Calculated properties

CMoV [P3m1, No. 156], neutral molybdenum vacancy (Vac(Mo)), 27-atom host supercell by LDA → density of states within about 0.4 eV of the Fermi energy 0.566 states/eV per atom
Zr3C, (11-20) film, about 8 Å thick, with Hf for the outermost Zr by HSE → work function φ 3.2 eV
Cl6CrTi, 2D form by HSEsol → calculated band gap 2.3 eV
BiSe5Y6 [C2/m, No. 12] by GGA-PBEsol → Debye characteristic temperature from elastic data 276.1 K
HfS6Sn2 [P-3m1, No. 164], neutral hafnium vacancy (V(Hf)), 36-atom supercell, referenced to the pure elements by PET-OMat-S (machine-learned potential) (remark: doubtful: it includes the strain energy of another functional's geometry) → defect formation enthalpy ΔHf 9.0 eV
ordered Zr0.75Ti0.25S2 [R-3m, No. 166], 2D form, 2L by MS-PBEl → calculated smallest direct gap 0.959 eV
MgHg2Te3 [Cmc21], (100) surface, 13.7 Å film by HSE → calculated band gap 1.8 eV
CoMgRuTa [F-43m, No. 216] by MS0 → density of states within about 0.4 eV of the Fermi energy 0.256 states/eV per atom